Si(001)-2×1 with H termination, reaction GeCl2(g) + H* → GeHCl2* (insertion in a surface bond) at a surface Ge atom next to Ge, cell area 2.36 nm² by transition-state theory on HSE06-D3(BJ)//r2SCAN+rVV10 with a ωB97M-V cluster correction (remark: not checked against measurements) -> log10(r/s⁻¹) per free site from the gas at 1 Torr and 400 °C -4.4, log10(r/s⁻¹) per free site from the gas at 1 Torr and 600 °C -3.0, log10(r/s⁻¹) per free site from the gas at 1 Torr and 800 °C -2.1, log10(r/s⁻¹) per free site from the gas at 1 Torr and 1000 °C -1.5, base-10 log of the elementary-step rate constant, in s⁻¹, from the adsorbed initial state at 400 °C 3.0, base-10 log of the elementary-step rate constant, in s⁻¹, from the adsorbed initial state at 600 °C 5.2
near-interface oxygen vacancy in a-Al$_2$O$_3$/a-In$_3$GaZn$_2$O$_8$, 0.4 Å from interface 2 in a-Al$_2$O$_3$, coordinated by 2 Al and 2 Zn by DFT (r2SCAN) (remark: one site in one model; shallow levels aren't counted; a lower structure may be missing) -> charge state stable throughout the band gap of amorphous In$_3$GaZn$_2$O$_8$ 2 e
P21/c Hf$_{0.5}$Zr$_{0.5}$O$_2$ with 3.12% of the cations replaced by Mn, charge-balanced by O vacancies at 1.56% site concentration, unstressed, disorder represented by a single Zr$_{16}$Hf$_{15}$MnO$_{63}$ quasirandom cell by hybrid DFT (HSE06) (remark: not checked against measurements) -> pseudocubic lattice parameter, shortest axis 5.143 Å, pseudocubic lattice parameter b$_{pc}$, with a$_{pc}$ ≤ b$_{pc}$ ≤ c$_{pc}$ 5.183 Å, longest pseudocubic axis 5.313 Å
gas-phase reaction La(hfac)3 → La(hfac)2 + hfac, hfac: hexafluoroacetylacetonato by PBE0-D3(BJ) (remark: not checked against measurements) -> bond dissociation enthalpy at 298 K 439.8 kJ mol⁻¹, reaction entropy at a temperature of 298 K and a pressure of 1 bar 213 J/(mol K)
otherwise H-covered GaN(0001), reaction H2(g) + Cl* → H* + HCl(g) (exchange with a surface group; the molecule's H atom bonds to the surface group's Cl atom, and the rest of the molecule stays on the surface) at a surface Ga atom, H on three top atoms in four, a neighbouring Ga bears H, 1.05 nm² cell by HSE06-D3(BJ)//r2SCAN+rVV10 (remark: not checked against measurements) -> binding energy before reaction (negative if bound) -0.30 eV, energy of the separated products relative to the separated reactants 1.16 eV
am-SiO$_2$ with a surface OH concentration of 4.1 per nm², C atom (in C4H12N, which has no bond to the surface; bonded to 3 H and C; 2.0 Å below the adsorbate-free surface's top heavy atom) of reacted HNEt2 (turned into C4H12N (with H from the slab, with no bond to the surface)), adsorption density 0.69 nm⁻² by r2SCAN on r2SCAN+rVV10 geometries (remark: one small patch, and a learned potential made the glass; the surface is metastable, as it has a lower form; other products may be lower) -> ground-state QTAIM charge of C -0.05 e, Bader charge of C with the core hole (hole charge included) -1.15 e, gain in QTAIM electron population of the adsorbate due to the core hole (exaggerates the charge transfer) 0.08
silicon carbide (SiC) in P6$_3$mc, C vacancy at the pure-edge threading dislocation with b = a, 4H, Burgers vector b = 1/3⟨11-20⟩, dislocation line ∥ [0001], (1$\bar{1}$00) glide plane, most stable core found, one defect every 10.1 Å along the dislocation by HSE06 on r2SCAN geometries (remark: the same calculation in r2SCAN missed its lab check in Si; may not be converged with the cell's size; a better reconstructed core would probably bind less) -> segregation energy from the bulk (charge state +2) to the dislocation core (charge state 0), Fermi level at mid-gap, sign chosen so that positive means attraction 5.16 eV, defect–dislocation binding energy for q = +2, positive for attraction 3.49 eV, defect–dislocation binding energy for q = +1, positive for attraction 4.70 eV, defect–dislocation binding energy for q = 0, positive for attraction 5.35 eV
AlEt3 adsorbed on Si(110), with one H on each top Si atom, coverage 0.80 per nm², intact by r2SCAN+rVV10 -> adsorbate net charge from Bader analysis -0.01 e, ΔE$_{vac}$ on adsorption 0.16 eV
amorphous HfO$_2$ film surface with an areal OH density of 6.7/nm², tetrakis(ethylmethylamido)hafnium adsorbed on a full inhibitor layer of (dimethylamino)trimethylsilane (bound by SiMe3(NMe2) + H* → SiC3H9* + C2H7N; 2.5 per nm²), surface cell area 1.19 nm² by transition-state theory on r2SCAN+rVV10 (remark: not checked against measurements; one patch of a glass that a learned potential made; with estimated vibrations) -> activation energy of non-dissociative desorption at 250 °C (Arrhenius) 0.86 eV, log10 A (s⁻¹), molecular desorption, 250 °C 20.4, log10 of the first-order rate constant for molecular desorption in s⁻¹ at 150 °C 10.2, log10 of the first-order rate constant for molecular desorption in s⁻¹ at 250 °C 12.2
H transfer from adsorbed cyclo[CH$_2$CH$_2$CH$_2$CHCHCH] to the Ir(111) surface to form adsorbed chd, chd: 1,3-cyclohexadiene by harmonic transition-state theory on r2SCAN+rVV10//rev-vdW-DF2 (remark: the same calculation in rev-vdW-DF2 missed its lab check on barriers) -> log₁₀ of the forward rate constant k$_f$ (s⁻¹) at 200 °C 7.6, log₁₀ of the forward rate constant k$_f$ (s⁻¹) at 300 °C 8.6, log₁₀ of the forward rate constant k$_f$ (s⁻¹) at 400 °C 9.2, log10 of the reverse rate coefficient in s⁻¹ per surface site at 300 °C, for unit coverages of the reacting species 5.4
3-atom Ag cluster on Ru(0001), with a full layer of H in fcc hollows, not reacted with the substrate by r2SCAN+rVV10 (remark: this method missed its lab check) -> energy of the heaped or upright form less the flat-lying form 0.29 eV
the reaction NH3* + F* → NH2* + HF* on Co(0001) by optB88-vdW//rev-vdW-DF2 (remark: not checked against measurements) -> reaction energy at infinite separation of the adsorbed species 0.87 eV
gaseous ReO3Cl, name: chlorotrioxorhenium by binary-encounter-Bethe (BEB) theory on Hartree-Fock orbitals with an ωB97M-V threshold (remark: not checked against measurements; Hartree-Fock's electronic state may differ from DFT's) -> electron-impact TICS at 15 eV 0.412 Å², electron-impact TICS at 20 eV 2.11 Å², electron-impact TICS at 30 eV 5.34 Å², electron-impact TICS at 50 eV 8.49 Å², electron-impact TICS at 70 eV 9.57 Å², electron-impact TICS at 100 eV 9.85 Å²
β-Ga$_2$O$_3$:Sc (C2/m) with [Sc] = 1.6×10²¹ cm⁻³ (4.17% of the Ga sites), periodic array of neutral dopants, site beside 6 O, at the undoped r2SCAN lattice, site symmetry m by DFT (r2SCAN) (remark: not checked against measurements) -> avg. NN bond length at the Sc atom 2.089 Å, d$_{min}$(Sc–NN) 2.020 Å, maximum nearest-neighbour distance of Sc 2.169 Å, distance of Sc from the ideal lattice position 0.06 Å, ⟨d$_{NN}$⟩ of the replaced atom in the pure host 1.998 Å, mean Δa/a$_0$ (free cell) 0.335 %
hydroxylated anatase TiO2(001), with 4.7 terminal OH per nm², adsorbed product of the step O-H* + MoO2Cl2 → O-MoO2Cl* + HCl, coverage 0.78 per nm² by r2SCAN on r2SCAN+rVV10 geometries (remark: the real surface's full reconstruction is left out; the product may have lower forms) -> ΔE$_{vac}$ (adsorbate-covered minus adsorbate-free surface) 0.19 eV
Si-Si bond cleavage in SiH$_2$(OH)-SiH$_2$F (a cluster model of silicon) by OH⁻ in aqueous solution, plus 3 explicit H2O, etchant conc. 1 M, proceeding associatively by LC-ωPBE-D3(BJ)/SMD//B3LYP-D4 (remark: this method missed its lab check) -> relative Gibbs energy of the pre-reactive complex (25 °C, separated reactants as zero) -7.3 kJ mol⁻¹, free energy of TS1 (Si–O formation with H transfer) relative to the isolated reactants at 25 °C 37.8 kJ mol⁻¹, ΔG of the first intermediate (adduct) vs. separated reactants at 25 °C -0.7 kJ mol⁻¹, relative Gibbs energy of TS2 (Si-Si cleavage, 25 °C, separated reactants = 0) 34.8 kJ mol⁻¹, Gibbs free energy of the second intermediate (bond cleaved, new group on the central atom) relative to the separated reactants at 25 °C 5.4 kJ mol⁻¹, ΔG(TS3, H transfer) vs. separated reactants at 25 °C 5.4 kJ mol⁻¹
shorted capacitor of (0001)-oriented wurtzite-type AlN with (001)-oriented, MoO$_2$-terminated SrMoO$_3$ electrodes, 8 cation planes thick, cubic perovskite SrMoO3 strained to fit the film, single domain by spin-polarized r2SCAN+rVV10 on geometries relaxed without spin (remark: the same calculation in r2SCAN+rVV10 missed its lab check; an electrode reconstructed; an interface reacted; sensitive to spin; includes any change in the interface's bonding) -> change in electron barrier height on polarisation reversal (pointing away from the electrode minus towards it) 1.35 eV
Zr on W's site beside a vacancy of S in free-standing monolayer 2H-WS2 by hybrid DFT (HSE06) (remark: depends on the cell's size; such values missed their lab check) -> (0/1+) defect level above the top of the valence band -0.16 eV, (0/1+) defect level below the bottom of the conduction band 2.52 eV, defect level ε(+1/0) with respect to the vacuum level -6.27 eV
H adatom layer on the NiSi (010) facet with mixed nickel/silicon termination (axis convention b < a < c), supercell area of 1.16 nm² by harmonic free energies on RPBE//rev-vdW-DF2 (remark: not checked against measurements; rough, and ignores reactions) -> θ$_{eq}$(200 °C, 10 Pa H$_2$) 0.0 per nm², θ$_{eq}$(300 °C, 10 Pa H$_2$) 0.0 per nm², θ$_{eq}$(400 °C, 10 Pa H$_2$) 0.0 per nm²
gas-phase dissociative ionization e⁻ + TeMe(NCO) → Te(NCO) + CH3⁺ + 2 e⁻ by B2GP-PLYP-D3(BJ)//ωB97X-D3(BJ) (remark: not checked against measurements) -> E$_{th}$ (thermochemical, 0 K) 11.95 eV
gaseous LiCl⁻, doublet, anion of: lithium chloride by ωB97X-D3(BJ) -> Hirshfeld atomic charge of Li -0.37 e, Hirshfeld atomic charge of Cl -0.63 e, Hirshfeld spin density on Li 0.98, Hirshfeld spin density on Cl 0.02
reaction H$_2$O* + Cl* → HCl* + OH* on the Rh(111) surface by RPBE//rev-vdW-DF2 (remark: only an estimate, as no saddle converged; the top lies below the separated reactants or products) -> E$_{act}$ vs. separately adsorbed reactants 1.30 eV
amorphous InGaZnO4 (cooled at 270 K/ps), O atom (bonded to 2 In and 2 Ga; 3.90 Å from the defect) at an O vacancy (charge +2; the missing O was bonded to 1 In, 2 Ga and 1 Zn; nearest metals Ga at 2.1 Å, In at 2.2 Å, Ga at 2.3 Å, Zn at 2.4 Å and Ga at 3.6 Å) by DFT (r2SCAN) (remark: not checked against measurements; a learned potential made the glass; without the cell's charged background, about 0.2 eV higher per unit of positive charge; with the core hole its sign may differ) -> initial-state O 1s core-level shift (CLS) from the mean O binding energy in the defect-free film 1.05 eV, initial-state O 1s core-level binding energy shift relative to the same atom in the defect-free structure 0.46 eV
reaction CpH* → (Cp)* + H* on N-terminated ε-TaN(10-11) by rev-vdW-DF2 (remark: this method missed its lab check) -> E$_a$ from the adsorbed reactant 1.32 eV, transition-state energy relative to the gas-phase reactant -1.36 eV
gaseous SnH2(OH), name: dihydrido(hydroxo)tin by ωB97M-V without VV10//ωB97X-D3(BJ) (remark: not checked against measurements) -> isotropic static electronic polarizability 7.31 Å^3
dissociation of adsorbed MoOCl into adsorbed MoO and Cl on Mo(110) by optB88-vdW//rev-vdW-DF2 (remark: this method puts whole depositions too far uphill) -> reaction energy at infinite separation of the adsorbed species 0.18 eV
amorphous oxide with a metal composition of In:Ga:Zn = 1:1:2, O atom (bonded to 1 In and 3 Zn; 3.89 Å from the defect) at interstitial H (charge +1; as a hydroxyl; nearest metals Zn at 2.3 Å, In at 2.6 Å, In at 2.8 Å, Ga at 2.8 Å and Zn at 3.3 Å) by LAK on r2SCAN geometries (remark: such values missed their lab check; a learned potential made the glass) -> nuclear quadrupole coupling constant C_Q of ¹⁷O 3.80 MHz
beta-silicon nitride, C$_\text{Si}$–B$_\text{Si}$ center, charge 0, spin 1/2, about C1 symmetry, nucleus: Si with 4 N at 1.72 to 1.73 Å, 1.72 Å from the atom with the most spin, the higher in isotropic coupling's size of 2 such by PBEsol on HSE06 geometries (remark: the isotropic part lacks core polarization) -> isotropic ²⁹Si hyperfine parameter A$_{iso}$ 25.4 MHz, axial component b of the ²⁹Si hyperfine tensor (A∥ = a + 2b) 0.70 MHz
initially bare NiAl(110), after adsorbing 4.3 N per nm², 0.92 nm² cell by r2SCAN+rVV10 (remark: a rebuilt layer, which a real surface needn't reach) -> ⟨q$_{Bader}$⟩, added N, CN_Al = 3 -2.37 e, d(N-Al), mean for added N bonded to 3 Al 1.821 Å
molybdenum disilicide (MoSi$_2$) in I4/mmm, nitrogen on the silicon sublattice at the (110) stacking fault, one half-crystal displaced by 1/4[1$\bar{1}$1] relative to the other by DFT (r2SCAN) (remark: not checked against measurements; a lower structure may be missing) -> E$_{seg}$ at the site nearest the fault plane, negative for binding -0.004 eV, segregation energy at the lowest-energy site near the fault (negative = bound) -0.293 eV
gas-phase reaction AlMe2(NHtBu) → AlMe2 + NHtBu by a collision-limit estimate on ωB97M(2)//PBE0-D3(BJ) (remark: not checked against measurements) -> upper limit of log10 k∞ (k∞ in s⁻¹) at 200 °C -28.0, upper limit of log10 k∞ (k∞ in s⁻¹) at 300 °C -19.6, upper limit of log10 k∞ (k∞ in s⁻¹) at 400 °C -13.8
reaction GeH$_2$(g) + e⁻ → GeH⁺(g) + H(g) + 2e⁻ by B2GP-PLYP-D3(BJ)//ωB97X-D3(BJ) (remark: not checked against measurements) -> E$_{th}$ (thermochemical, 0 K) 10.57 eV